{"compound": "W3SnS4Se4", "space_group": "Pm", "system": "chlorine dopant on a sulfur site (Cl_S) (site 1 of 4), substitution level 1/8", "method": "GFN1-xTB (tight binding)", "D(E) averaged from about 0.4 eV below to about 0.4 eV above E_F [states/eV per atom]": 0.283}
{"compound": "LaPt4Ge12", "space_group": "Im-3", "system": "neutral carbon at an interstitial site (C_i), cell size N_atoms = 34", "method": "r2SCAN+SOC", "D(E) averaged from about 0.4 eV below to about 0.4 eV above E_F [states/eV per atom]": 0.363}